1. C7H6N4Se (space group P-1): HSE06+D3 average volume per atom 11.4 Å³/atom
2. Ag3Au4Pd (space group I4/mmm, No. 139), (001) biaxial strain, ε = -1.2%: SevenNet-l3i5 (machine-learned potential) average volume per atom 17.6 Å³/atom